Simulation summary

compound, symmetry, system, theory, remark, result
Mg₆ZnS₇, "R3̄m, #166", "neutral S-on-Mg antisite (S(Mg)) (site 3 of 3), 42-atom cell, μi = μi(pure element)", GGA-PBE, -, E_f 5.77 eV
wurtzite InN(112̄0) surface, -, 7.1 Å thick layer, GGA-PBE, doubtful: it includes the strain energy of another functional's geometry, surface energy 1.28 J m⁻²
osbornite (TiN), -, -, GGA-PBE, -, mean density of states in a window of roughly ±0.4 eV centred on EF 0.425 states/eV per atom
HfZrO4, Pmmn, "(010) surface, 7.2 Å film", GGA-PBE, -, electron affinity χ 2.32 eV
SnSiO₄(010) surface, "Cmmm, #65", 9.6 Å thick layer, DFT-LDA, -, calculated minimum vertical band gap 1.473 eV
CoCu₂, "P3̄m1, #164", -, MEAM (force field), -, c44 45.94 GPa; Hill-averaged Poisson ratio 0.347; longitudinal sound velocity vl (polycrystalline) 5.347 km s⁻¹; polycrystalline shear wave velocity 2.587 km s⁻¹; Debye temperature (elastic) 381.8 K
AlSe, C2/m, "sheet, 1 layer", r2SCAN+D4, -, electron affinity χ 3.37 eV
MgZn₃Si₄O₁₂, "C2, #5", -, PBE+D3(BJ), -, conduction-band effective mass 0.43 mₑ
Pt₃S₂Se₄, "C2/m, #12", "2D form, layer count 1", DFT-LDA, -, calculated minimum vertical band gap 1.409 eV
Pb₂SSe(110) surface, "P2/m, #10", 7.4 Å thick layer, DFT-LDA, doubtful: it includes the strain energy of another functional's geometry, surface energy 0.64 J m⁻²
zircon-type LuVO4, I41/amd, "(110) surface, 5.0 Å film", BLYP, -, ionization potential (IP) 7.23 eV
TaWS₂Se₂, "P6̄m2, #187", "neutral interstitial Li atom (Liᵢ), calculated in a cell of 24 atoms", DFT-LDA, -, mean density of states in a window of roughly ±0.4 eV centred on EF 0.329 states/eV per atom
TiSiC2, R3m, "Sc substituting for Ti, under -1% of biaxial strain in the (0001) plane (on the ordered crystal's own axes), 1 in 16", GGA-PBE, doubtful: it includes the strain energy of another functional's geometry, ΔE_sub 1.65 eV
Ti₄N₄SO, "Cm, #8", "C incorporated on the N sublattice (C(N)) (site 1 of 2), 1 out of 12", r²SCAN, doubtful: it includes the strain energy of another functional's geometry, ΔE_sub 3.94 eV
ZrC, "P6₃/mmc, #194", -, optB86b-vdW, doubtful, mean density of states in a window of roughly ±0.4 eV centred on EF 0.181 states/eV per atom
GaAlO₃, "R3̄, #148", -, PET-MAD-S 1.6 (machine-learned potential), -, mean atomic volume 9.1 Å^3/atom